Q: What does transition-state theory on ωB97M-V//r²SCAN+rVV10 give for the reaction O-[C3H9Si]* + Ru(acac)2(CO)2 → O-Ru(acac)(CO)2* + [C3H9Si]acac (Ru(acac)2(CO)2 = bis(acetylacetonato)dicarbonylruthenium) at a full inhibitor layer of (dimethylamino)trimethylsilane (bound by SiMe3(NMe2) + H* → SiC3H9* + C2H7N; 2.8 per nm²) on amorphous SiO2 surface with an OH density of 4.1 nm⁻² (supercell area 1.45 nm², p_gas = 10 Pa) (remark: not checked against measurements; from a constrained structure, not a true saddle; one patch of a glass that a learned potential made; the final products' energy is unknown; the slab has a lower form; with estimated vibrations)?
A: The log10 of net reaction events per site per second at 150 °C, disregarding competing reactions is -36.2, the log10 of net reaction events per site per second at 250 °C, disregarding competing reactions is -30.1 and the log10 of net reaction events per site per second at 350 °C, disregarding competing reactions is -25.9.